fluorinated m-HfO2(-111) at a coverage of 18.3 F atoms nm⁻², Hf atom (bonded to 4 N, and to F of the surface) of intact adsorbed Hf(NEtMe)4, coverage = 0.76/nm2
functional: HSE06 ΔSCF on r2SCAN+rVV10 geometries
remark: its lab check passed, but had no case like this; the surface is metastable, as it has a lower form; a bond of the surface opens; less sure for a transition metal in a compound
Hf 4f7/2 BE shift from the substrate signal: -2.25 eV